Calculated properties

| compound | space group | theory | bulk modulus [GPa] |
|---|---|---|---|
| rhombohedral AlBPN | R3m, no. 160 | r2SCAN+rVV10 | 178 |
| orthorhombic CaGdLuO4 | Pnma, no. 62 | r²SCAN | 117 |
| tetragonal Ni3CuZn4 | P4/mmm, no. 123 | r²SCAN | 161 |
| cubic RhCuAl2 | Fm-3m, no. 225 | r²SCAN | 174 |